Computed values

* bilayer of H-WSTe (S-W-Te from the bottom) on H-WSTe (Te-W-S from the bottom) in AbA BcB stacking, site letters run upward through the stack, cations lowercase and anions uppercase: r²SCAN+rVV10 (remark: not checked against measurements) net electron gain of the top layer from the bottom layer 2.50 ×10¹² cm⁻²